DFT results

According to LDA, CsGeCl<sub>3</sub> (caesium germanium chloride) (R3m) has an orientationally averaged effective hole mass (harmonic average) of 0.036 mₑ.